Calculated properties

formula  symmetry  lab value  method  result
L10 CuNi  -  Cu0.5Ni0.5 (alloy, Fm-3m): Young's modulus 200 GPa (film, homogeneous annealed foil, (111) texture, in-plane, microtensile test)  r2SCAN meta-GGA  shear modulus μ 71 GPa; Young's modulus of elasticity 189 GPa
triclinic WZr15O32  P1  -  r2SCAN meta-GGA  theoretical density 6.08 g/cm^3; E_hull (compound itself excluded from the hull) 24 meV/atom; atomization energy per atom 7.45 eV per atom
CaAg6Al2  P4/mmm  -  r2SCAN meta-GGA  bulk modulus B0 78 GPa
ScHf5N4  C2/m  -  DFT-LDA  ΔEf -1.75 eV per atom
defect chalcopyrite Ga2HgS4  I-4  -  r2SCAN meta-GGA  net spin moment 0.00 μB per atom
trigonal NbGa3Ba3Si2O14  P321  -  HSE06 with spin-orbit coupling where it matters, over all directions  me* 1.37 mₑ
orthorhombic NiSc2P(001) slab  Amm2  -  the study of adsorption in HSE06 (starting from r2SCAN's structures)  HSE06 ΔE_ads(H) -0.881 eV; CO adsorption energy (HSE06) -1.77 eV; difference in adsorption energy (H minus CO) at the HSE06 level 0.89 eV
monoclinic GaBeTa(111) slab  C2/m  -  r2SCAN meta-GGA  E_surf 2.44 J/m2